Formula & Space group & Case & Functional & Remark & ²⁹Si A-tensor principal component of least magnitude [MHz] & ²⁹Si principal hyperfine coupling constant (intermediate in magnitude) [MHz] & Silicon-29 hyperfine interaction along the principal axis of strongest coupling [MHz] \\
\hline
4H-SiC & P6$_{3}$mc & complex formed by a B substitutional on Si and the F interstitial, 4H polytype, charge -1, spin 1/2, on the quasi-cubic site of Si, about C1 symmetry, nucleus: Si with 4 C at 1.83 to 1.91 Å, 1.83 Å from the atom with the most spin & HSE06 hybrid DFT & this charge is never the stable one; the isotropic part lacks core polarization & -23.6 & -24.3 & -26.7 \\
Si-I & - & complex formed by substitutional Au and the Cr interstitial, charge 0, spin 3/2, about C3v symmetry, nucleus: Si with 4 Si at 2.32 to 2.35 Å, 4.83 Å from the atom with the most spin, mean of 3 alike & HSE06 hybrid DFT & may be spin-contaminated; sensitive to the k-mesh; the isotropic part lacks core polarization & -6.22 & -6.62 & -6.69 \\
alpha-quartz SiO2 & P3221 & Mg on Si's site next to interstitial Li, charge +1, spin 1, about C2 symmetry, nucleus: Si with 4 O at 1.60 to 1.64 Å, 3.3 Å from the atom with the most spin, mean of 2 alike & HSE06 hybrid DFT & the ground state is unsure; the isotropic part lacks core polarization & 0.08 & 0.83 & 0.90 \\
zircon-type ZrSiO$_{4}$ & - & complex formed by a F substitutional on O and a Si monovacancy, charge 0, spin 1/2, about Cs symmetry, nucleus: Si with 4 O at 1.62 to 1.64 Å, 4.33 Å from the atom with the most spin, mean of 2 alike & HSE06 hybrid DFT & the isotropic part lacks core polarization & 0.31 & 0.68 & 0.72 \\
β-Si$_{3}$N$_{4}$ & - & complex formed by an Al substitutional on Si and a Hf substitutional on Si, charge 0, spin 1/2, about Cs symmetry, nucleus: Si with 4 N at 1.71 to 1.72 Å, 1.72 Å from the atom with the most spin & HSE06 hybrid DFT & the isotropic part lacks core polarization & 24.5 & 25.0 & 25.8 \\
orthorhombic Si$_{2}$N$_{2}$O & Cmc2$_{1}$ & vanadium substitutional on Si, charge 0, spin 1/2, about C1 symmetry, nucleus: Si with 1 O at 1.62 Å and 3 N at 1.71 to 1.73 Å, 3.07 Å from the atom with the most spin & HSE06 hybrid DFT & the isotropic part lacks core polarization & -9.25 & -9.85 & -11.7 \\
wurtzite AlN & - & complex formed by a Ca substitutional on Al and a Si substitutional on Al, charge +1, spin 1/2, about C1 symmetry, nucleus: Si with 4 N at 1.72 to 1.79 Å, part of the defect, 5.26 Å from the atom with the most spin & HSE06 hybrid DFT & the isotropic part lacks core polarization & 0.11 & 0.13 & -0.21 \\
α-Al$_{2}$O$_{3}$ & - & complex formed by a Si substitutional on Al and a Si substitutional on Al, charge +1, spin 1/2, about C1 symmetry, nucleus: Si with 3 O at 1.70 to 1.73 Å, part of the defect and with the most spin & HSE06 hybrid DFT & this charge is never the stable one; the isotropic part lacks core polarization & -2337 & -2339 & -2485 \\
zincblende Si$_{0.5}$Ge$_{0.5}$ & F$\bar{4}$3m & Ag substitutional on Si, an ordered alloy, charge 0, spin 1/2, about Cs symmetry, nucleus: Si with 4 Ge at 2.38 to 2.40 Å, 4.67 Å from the atom with the most spin, mean of 2 alike & HSE06 hybrid DFT & not the lowest state that a search found; not HSE06's ground state; may be spin-contaminated; sensitive to the k-mesh; rough, as it's sensitive to the k-mesh; the isotropic part lacks core polarization & -7.15 & -8.27 & -19.6 \\